Simulation summary

r²SCAN gives ZnGeTeO6 in P312, No. 149 a phonon free energy Fph(50 K) of 76 meV atom⁻¹, a phonon free energy Fph(100 K) of 75 meV atom⁻¹, a phonon free energy Fph(200 K) of 67 meV atom⁻¹, a phonon free energy Fph(298 K) of 53 meV atom⁻¹, a phonon free energy Fph(600 K) of -24 meV atom⁻¹ and a phonon free energy Fph(1000 K) of -180 meV atom⁻¹.
r2SCAN and r2SCAN+rVV10 predicts that GaPSe3S in P1, No. 1 (remark: signs depend on the cell's orientation) has an ionic contribution to the Pockels coefficient r52 of -1.67 pm/V, an ionic contribution to the Pockels coefficient r41 of -1.41 pm/V, an ionic contribution to the Pockels coefficient r63 of -0.52 pm/V, an ionic contribution to the Pockels coefficient r51 of 0.56 pm/V, an ionic contribution to the Pockels coefficient r13 of 0.17 pm/V and an ionic contribution to the Pockels coefficient r23 of -0.13 pm/V.
r²SCAN gives Sn3Mg2O8 in P63mc, No. 186 a maximum longitudinal piezoelectric stress coefficient of 0.60 C/m2, a maximum longitudinal piezoelectric strain coefficient of 5.6 pC/N, a largest piezoelectric shear constant d of 5.1 pC/N, a hydrostatic d coefficient magnitude of 3.0 pC/N, a longitudinal g_max of 71.4 mV m/N and a maximum k_t² of 3.2 %.
r2SCAN + SOC predicts that CB electrons in barite-type BaSeO4 has a Seebeck coefficient at 300 K and a carrier concentration of 1e+18 cm⁻³ of -419 μV/K, a Seebeck coefficient at 300 K and a carrier concentration of 1e+19 cm⁻³ of -227 μV/K and a Seebeck coefficient at 300 K and a carrier concentration of 1e+20 cm⁻³ of -76 μV/K.
r2SCAN+U predicts that NaCr3O8 in C2/m has a distance between the nearest chromium and oxygen atoms of 1.59 Å and a distance between the nearest sodium and oxygen atoms of 2.42 Å.
r²SCAN gives C15 Laves phase Pd2Ba a ħω_ph at 50% of cumulative ρ(77 K) of 8.5 meV.
r2SCAN+rVV10 gives Y2TlCsS4 in P-6m2, No. 187 (at a temperature of 300 K) a phononic part of the thermal conductivity of 2.7 W/m-K, an isotope-pure lattice thermal conductivity (LTC) of 2.7 W/m-K, a κL at 100 nm grain size of 2.0 W/m-K, a lattice thermal diffusivity (D_lat) of 1.8 mm²/s, a CV per unit volume of 1.44 MJ/(m³ K) and a specific-heat-weighted anharmonic phonon linewidth in percent of frequency of 2.3.
r²SCAN gives BiCuS in P1 a distance between the nearest copper and sulfur atoms of 2.25 Å and a distance between the nearest bismuth and sulfur atoms of 2.65 Å.